Simulation summary

sodium lithium copper hydride (NaLiCu$_{2}$H$_{4}$) (I$\bar{4}$2m) was studied in HSE, where its calculated direct band gap equals 2.34 eV, its volumetric mass density equals 3.37 g/cm³ and its energy relative to the most stable decomposition products equals 87 meV per atom.

Within r²SCAN, LaGeAsO$_{6}$ (P312) (temperature: 300) is found to have a κ$_{L}$ along the highest-κ direction at 300 K (r2SCAN, BTE) of 11.30 W m⁻¹ K⁻¹, a κ$_{L}$ (avg., isotopically pure, 300 K, r2SCAN-BTE) of 10.16 W m⁻¹ K⁻¹, a r2SCAN BTE 4ph share of heat-carrying phonon scattering at T = 300 K of 4.0 %, a cutoff MFP giving half of the total lattice thermal conductivity at 300 K by the BTE with the r2SCAN meta-GGA of 22.9 nm, a lattice thermal conductivity along the a axis at 300 K from the Boltzmann transport equation with r2SCAN of 11.30 W m⁻¹ K⁻¹ and a lattice contribution to the thermal conductivity along b at 300 K (Boltzmann transport, r2SCAN meta-GGA) of 11.30 W m⁻¹ K⁻¹.